| Compound | Symmetry | Theory | Vibrational free energy (50 K) [meV/atom] | Vibrational free energy (100 K) [meV/atom] | Vibrational free energy (200 K) [meV/atom] | Vibrational free energy (298 K) [meV/atom] | Vibrational free energy (600 K) [meV/atom] | Vibrational free energy (1000 K) [meV/atom] |
|---|---|---|---|---|---|---|---|---|
| aluminum nitride | R3m | DFT-r2SCAN | 99 | 99 | 96 | 88 | 36 | -84 |
| Al1 Cu2 Ga1 O4 | P-3m1 | DFT-r2SCAN | 71 | 70 | 61 | 46 | -36 | -200 |
| Cd2 Te3 Zn1 | Cc | r²SCAN+rVV10 | 19 | 11 | -19 | -61 | -232 | -520 |
| MnMoF6 | P-1 | r²SCAN+U | 50 | 48 | 34 | 11 | -97 | -298 |
| rock salt lithium bromide | Fm-3m | DFT-r2SCAN | 27 | 22 | 0.0 | -33 | -178 | -430 |
| α-bismuth monobromide | - | r²SCAN+rVV10 | 13 | 3 | -32 | -79 | -269 | -581 |
| La1 O6 Pt1 Sb1 | P312 | DFT-r2SCAN | 68 | 66 | 57 | 40 | -47 | -217 |
| Ni1 Pt1 S4 | P2/m | r²SCAN+rVV10 | 48 | 46 | 34 | 14 | -89 | -284 |
| Fe1 In2 O6 Sc1 | R3 | r²SCAN+U | 63 | 62 | 54 | 38 | -47 | -216 |
| monoclinic yttrium oxide | C2/m | DFT-r2SCAN | 58 | 57 | 47 | 30 | -62 | -240 |
| Nb1 O4 Si1 | I4$_{1}$/amd | DFT-r2SCAN | 90 | 89 | 83 | 72 | 5 | -136 |
| aluminum niobate | P2/c | DFT-r2SCAN | 80 | 79 | 74 | 63 | -6 | -150 |
| Ba5 Mn4 O21 Sm8 | I4/m | r²SCAN+U | 48 | 45 | 32 | 9 | -100 | -303 |
| Hf3 Mn2 S8 | C2/m | DFT-r2SCAN | 37 | 33 | 16 | -11 | -136 | -361 |
| In6 O12 Re1 | R-3 | DFT-r2SCAN | 61 | 59 | 48 | 29 | -65 | -247 |
| anduoite (ruthenium diarsenide) | - | DFT-r2SCAN | 39 | 37 | 24 | 0.0 | -113 | -323 |
| Mg2 O3 Sr1 | Immm | DFT-r2SCAN | 64 | 63 | 55 | 39 | -45 | -212 |
| Se1 Zr2 | Pnnm | DFT-r2SCAN | 30 | 27 | 10 | -19 | -150 | -384 |
| Al20 La1 V2 | Fd-3m | DFT-r2SCAN | 44 | 42 | 30 | 9 | -98 | -297 |
| Ba2ZnSe3 | Pnma | r²SCAN+rVV10 | 20 | 14 | -13 | -51 | -213 | -487 |
| rock salt manganese mononitride | Fm-3m | DFT-r2SCAN | 60 | 59 | 51 | 36 | -48 | -217 |
| bismuth indate | R3c | DFT-r2SCAN | 51 | 49 | 35 | 13 | -93 | -292 |
| B2 Ca1 Hf1 O6 | R-3 | DFT-r2SCAN | 96 | 95 | 87 | 74 | 2 | -144 |
| Ta4Rh5Sb5 | I-4 | DFT-r2SCAN | 30 | 26 | 8 | -22 | -156 | -394 |
| Ba1 Mo1 O6 Se1 | P2$_{1}$/c | DFT-r2SCAN | 66 | 63 | 50 | 30 | -68 | -254 |
| inverse spinel CuFe2O4 | Imma | r²SCAN+U | 65 | 64 | 56 | 40 | -44 | -211 |
| Ge1 Mn1 Te4 Tl2 | I-42m | r²SCAN+rVV10 | 15 | 4 | -31 | -79 | -269 | -580 |
| P2 S7 | P-1 | r²SCAN+rVV10 | 51 | 48 | 33 | 9 | -102 | -307 |
| Nb4Co2C | Fd-3m | DFT-r2SCAN | 45 | 42 | 29 | 5 | -107 | -314 |
| La2 Mg1 O6 Pd1 | R-3 | DFT-r2SCAN | 61 | 59 | 48 | 30 | -64 | -244 |
| wollastonite (CaSiO3) | P-1 | DFT-r2SCAN | 85 | 84 | 77 | 63 | -11 | -162 |
| RbHo2Cu3S5 | Cmcm | DFT-r2SCAN | 30 | 25 | 4 | -28 | -169 | -415 |